Calculated properties

r²SCAN+rVV10 with HSE06 band edges predicts that interstitial W in Al4Sb3As in P-43m (an ordered alloy) (remark: a lower state may be missing) has a most positive thermodynamically stable charge state of 2 e and a minimum stable charge q_min of 0.00 e.